Calculated properties

Crystal	Symmetry	Method	Largest site-resolved magnetic moment [μB]	Magnetization [T]	Magnitude of the spin polarisation of the Fermi-level density of states [%]	Energy advantage of parallel spin alignment over the best alternative arrangement [meV per magnetic atom]
SrMn₂Ge	Pna2₁	DFT-r2SCAN	3.91	0.03	0.00	-171